{"formula": "MgMn3Cl8", "sg": "R-3m", "xc": "r2SCAN+U+rVV10", "bulk modulus B [GPa]": 24}
{"formula": "CrP", "sg": "P-6m2", "xc": "r2SCAN meta-GGA", "bulk modulus B [GPa]": 210}
{"formula": "Na2Mn2(C2O4)(SO3)2·2H2O", "sg": "C2/c", "xc": "r2SCAN+U+rVV10", "bulk modulus B [GPa]": 54}
{"formula": "Ba3SeF3", "sg": "R-3", "xc": "r2SCAN+rVV10", "bulk modulus B [GPa]": 41}
{"formula": "Cu2ZnSnSe2S2", "sg": "Fmm2", "xc": "r2SCAN meta-GGA", "bulk modulus B [GPa]": 70}
{"formula": "RhMg2Y", "sg": "Cmcm", "xc": "r2SCAN meta-GGA", "bulk modulus B [GPa]": 68}
{"formula": "InAg2Mg", "sg": "Fm-3m", "xc": "r2SCAN meta-GGA", "bulk modulus B [GPa]": 80}
{"formula": "ScLa2CaTe4", "sg": "P2/m", "xc": "r2SCAN+rVV10", "bulk modulus B [GPa]": 57}
{"formula": "ZrInCuS3", "sg": "Cmcm", "xc": "r2SCAN meta-GGA", "bulk modulus B [GPa]": 42}
{"formula": "Cu6YO8", "sg": "Fm-3m", "xc": "r2SCAN meta-GGA", "bulk modulus B [GPa]": 144}
{"formula": "Sr5BaS6", "sg": "C2/m", "xc": "r2SCAN+rVV10", "bulk modulus B [GPa]": 53}
{"formula": "RuSbO4", "sg": "P21/c", "xc": "r2SCAN meta-GGA", "bulk modulus B [GPa]": 228}